Simulation summary

Sn2Si [I41/amd] by LAK (remark: doubtful: it includes the strain energy of another functional's geometry) => mixing energy relative to Sn and Si in the I41/amd structure 130.1 meV/atom